Computed values

C at the bcc W Σ9 (114)[11̄0] symmetric tilt GB (one solute atom per 0.85 nm²) was studied in DFT-PBEsol (remark: the same calculation in r2SCAN missed its lab check), where its segregation energy from an interstitial site in bulk W (negative if bound) (most stable site) equals -3.19 eV.